Formula & Symmetry & System & Method & Remark & Heat of formation [eV/atom] & observed \\
\hline
La2VWN4 & Pmmm & 3 + 3 superlattice & PET-OMat-S (machine-learned potential) & - & -1.1 & - \\
Ti4CrMoCo2 & Pmma & 2 + 2 superlattice & MACE-MPA-0 (machine-learned potential) & - & -0.2 & - \\
TaMn2B & Cmcm, orthorhombic & - & MACE-MPA-0 (machine-learned potential) & - & -0.5 & - \\
Nb2GaC & R3m, rhombohedral & - & vdW-DF3-opt1 & doubtful: it includes the strain energy of another functional's geometry & -0.6 & - \\
LaScAg2Cd2P4 & P3m1, trigonal & periodic 2/2 multilayer & PET-OMat-S (machine-learned potential) & - & -0.6 & - \\
Mg2TiGeO6 & C2/m & 1 + 1 superlattice & SevenNet-0 (machine-learned potential) & - & -2.5 & - \\
FeIr2Co & P4/mmm, tetragonal & - & SevenNet-0 (machine-learned potential) & - & 0.0 & - \\
alpha-SnS & Pnma & - & r²SCAN+rVV10 & - & -0.6 & formation enthalpy -100 kJ/mol (298 K) \\